DFT-HSE06 run on interstitial O2 in a-InGaZnO with In:Ga:Zn = 3:1:2 (remark: a learned potential made the glass; not checked against measurements, and a related check on crystals missed) finished: standard deviation among sites neighboring voids of the 0/-1 charge-state transition level = 0.43 eV